DFT results

Within r2SCAN+rVV10, Ga₄SnTe₄Se (R3m) is found to have a volume of 30.5 Å³ per atom.